Calculated properties

- RbAu3PI [P3m1], +1.5% shear strain between [11-20] and [0001]: DFT-PBEsol (remark: doubtful) shortest distance from I to its first shell of neighbours 2.801 Å, longest distance from I to its first shell of neighbours 2.824 Å
- HfTiI8 [P2]: PBE+D3(BJ) shortest distance from I to its first shell of neighbours 2.583 Å, longest distance from I to its first shell of neighbours 2.986 Å